PET-OMat-S (machine-learned potential) gives orthorhombic HfZrO<sub>4</sub> (space group Pmmn, orthorhombic) (+1.6% strain applied along the [001] axis) a total energy per atom referenced to zero strain of 2.208 meV atom⁻¹ and a uniaxial normal stress (compression negative) of 3.734 GPa.

DFT-PBEsol predicts that Sn2GeSeTe2 (space group P-3m1) (+1.6% biaxial strain in the (0001) plane) (remark: doubtful) has a total energy per atom referenced to zero strain of 2.257 meV atom⁻¹.

PET-OMat-S (machine-learned potential) predicts that anti-Ruddlesden-Popper Sr<sub>4</sub>Sb<sub>2</sub>O (+6.75% [100]/[001] shear strain) has a total energy per atom referenced to zero strain of 10.98 meV atom⁻¹ and a shear component of the stress tensor of 1.682 GPa.

DFT-PBEsol gives orthorhombic GaAl<sub>3</sub>As<sub>4</sub> (space group Amm2, orthorhombic) (+1.2% isotropic strain within the (100) plane) a total energy per atom referenced to zero strain of 2.953 meV atom⁻¹ and a mean in-plane stress (negative in compression) of 1.750 GPa.

DFT (r2SCAN) predicts that wurtzite GaP (space group P6<sub>3</sub>mc, hexagonal) (-0.8% strain applied along the [0001] axis) has a total energy per atom referenced to zero strain of 0.790 meV atom⁻¹ and a uniaxial normal stress (compression negative) of -1.497 GPa.

PET-OMat-S (machine-learned potential) gives chalcopyrite AgInSe<sub>2</sub> (-1% isotropic strain within the (001) plane) a total energy per atom referenced to zero strain of 0.683 meV atom⁻¹ and a mean in-plane stress (negative in compression) of -0.374 GPa.

PET-MAD-S 1.6 (machine-learned potential) predicts that monoclinic HfTiIr<sub>2</sub>Si<sub>4</sub> (space group Pm, monoclinic) (-1% strain applied along the [010] axis) has a total energy per atom referenced to zero strain of 0.298 meV atom⁻¹ and a uniaxial normal stress (compression negative) of -0.644 GPa.

SevenNet-0 (machine-learned potential) gives cubic RbZnF<sub>3</sub> (+1.5% [110]/[001] shear strain) a total energy per atom referenced to zero strain of 0.340 meV atom⁻¹ and a shear component of the stress tensor of 0.495 GPa.

DFT-PBE predicts that orthorhombic LiInOTe (space group Pmm2, orthorhombic) (-2.25% isotropic strain within the (001) plane) (remark: doubtful) has a total energy per atom referenced to zero strain of 3.376 meV atom⁻¹.

Stillinger-Weber (force field) predicts that trigonal CdZn<sub>4</sub>S<sub>5</sub> (space group P3m1, trigonal) (+2% isotropic strain within the (0001) plane) has a total energy per atom referenced to zero strain of 7.104 meV atom⁻¹ and a mean in-plane stress (negative in compression) of 2.834 GPa.

LAK gives trigonal ScGaN<sub>2</sub> (space group P3m1, trigonal) (+2% isotropic strain within the (11-20) plane) a total energy per atom referenced to zero strain of 8.735 meV atom⁻¹ and a mean in-plane stress (negative in compression) of 5.345 GPa.

DFT (r2SCAN) gives trigonal SnSi<sub>5</sub>Ge<sub>6</sub> (space group P3m1, trigonal) (-3% isotropic strain within the (0001) plane) a total energy per atom referenced to zero strain of 24.70 meV atom⁻¹ and a mean in-plane stress (negative in compression) of -6.304 GPa.